Computed values

We ran r²SCAN on a Ga atom (bonded to 5 O; 2.60 Å from the defect) at interstitial H (charge -1; as a hydroxyl; nearest metals Ga at 2.5 Å, Ga at 2.6 Å, Zn at 2.7 Å, Zn at 2.7 Å and Zn at 3.0 Å) in a-InGaZnO (In:Ga:Zn = 2:1:2) (remark: such values missed their lab check; a learned potential made the glass; it may ionize in a larger cell; metals trap two of the electrons, and in HSE06 such forms are almost never as stable as charge +1; includes a lasting rearrangement of the glass) and found that its ⁷¹Ga NMR quadrupolar coupling parameter C_Q is -21.9 MHz and its EFG tensor asymmetry is 0.11.
We ran r²SCAN on a Zn atom (bonded to 4 O; 3.53 Å from the defect) at an O vacancy holding one H (charge +1; as H on metal; the missing O was bonded to 4 Zn; nearest metals Zn at 1.8 Å, Zn at 2.0 Å, Zn at 2.5 Å, Zn at 3.0 Å and Ga at 3.0 Å) in amorphous gallium zinc oxide with an atomic Ga:Zn ratio of 1:2 (remark: such values missed their lab check; a learned potential made the glass) and found that its zinc-67 quadrupolar coupling C_Q is 13.9 MHz and its EFG tensor asymmetry is 0.77.
We ran RPBE on rescaled r²SCAN geometries on a free-standing 0.91 nm thick (010) film of TiSi (Pnma) (5 atomic layers, 300 K, current along [100]) (remark: not checked against measurements; very sensitive to the Fermi level) and found that its ballistic-limit G/W (chemical potential shift Δμ = -0.2 eV) is 3.52 G₀/nm, its ballistic-limit G/W (chemical potential shift Δμ = -0.1 eV) is 2.99 G₀/nm, its ballistic-limit G/W (chemical potential shift Δμ = +0.1 eV) is 3.30 G₀/nm and its ballistic-limit G/W (chemical potential shift Δμ = +0.2 eV) is 4.46 G₀/nm.
When one Ar atom in amorphous SiO2 with one OH group to six Si (modelled as Si36O75H6) (at one cell's bottleneck, in a ring of 10 Si and 10 O atoms, centred 0.64 Å from the nearest atom of the undisturbed glass, closest contact Ar to H 2.32 Å) is calculated with r²SCAN+rVV10 (remark: not checked against measurements; the glass is a bond-switching model), the bottleneck energy of the easiest permeation path through the glass, relative to the permeant in vacuum is 1.79 eV, the bottleneck energy of the easiest diffusion path through the glass, relative to the most stable site is 2.04 eV and the permeation-barrier zero-point correction ΔE_ZPE is 0.02 eV.
We ran LC-ωPBE-D3(BJ)/SMD//B3LYP-D4 with no outer waters on the aqueous conversion of [Si(C3H3O4)(OH)3] (tetrahedral, singlet, ligand bound by 1 carboxyl O, protonated at carboxyl O) to [Si(C3H2O4)(OH)2] (tetrahedral, singlet, ligand bound by 2 carboxyl O) (balanced by liquid water; ligand, in any protonation state: malonate) (remark: not checked against measurements) and found that its standard Gibbs free energy change at 25 °C is 10.7 kJ mol⁻¹.
When AlN (P63mc) (wurtzite structure, in compression along [0001], other stresses relaxed) is calculated with RPBE, the compressive Cauchy stress at a compressive strain of 0.8% is 2.45 GPa, the compressive Cauchy stress at a compressive strain of 2% is 5.95 GPa, the compressive Cauchy stress at a compressive strain of 4% is 11.1 GPa, the compressive Cauchy stress at a compressive strain of 6% is 15.1 GPa, the compressive Cauchy stress at a compressive strain of 8% is 17.2 GPa and the compressive Cauchy stress at a compressive strain of 8.8% is 17.4 GPa.
We ran B3LYP-D4/C-PCM with no outer waters on the aqueous species Zn(C3H4N2)(H2O)5²⁺ (octahedral, singlet, ligand bound by 1 ring N, protonated at ring N; ligand, in any protonation state: pyrazole) and found that its O–H bond length for the most positively charged H is 0.971 angstrom, its zero-point energy is 510.8 kJ mol⁻¹ and its coordination number of zinc is 6.
When Si-terminated CaF2-type CoSi2(111) with randomly deposited, annealed C at a coverage of 8.2 atoms nm⁻² (mean of 2 samples, cut with its top layer 0.77 Å above the next (Co) layer, 147 Å² surface cell) is calculated with r²SCAN, the mean length of the Co–C bonds joining the added atoms to the substrate is 2.11 angstrom and the mean length of the Si–C bonds joining the added atoms to the substrate is 1.87 angstrom.